DFT results

crystal; system; theory; quadrupole coupling eQVzz/h of ²⁷Al [MHz]; net spin on the atom (in its Voronoi cell) [electrons]
aluminum nitride; defect pair of a zinc-on-aluminum substitution and a zinc-on-aluminum substitution (ZnAl–ZnAl), charge +1, spin 3/2, about Cs symmetry, nucleus: Al with 4 N at 1.87 to 1.91 Å, 1.91 Å from the atom with the most spin, mean of 2 alike, the lower in isotropic coupling's size of 2 such; DD-PBE0 on HSE06 geometries; 4.84; -0.003